Al3Cu2 [P-3m1], rearranged defect that replaces one Cu with Cl
functional: r2SCAN
remark: not checked against measurements
formation energy relative to that of off-center Cl on Cu's site: -0.11 eV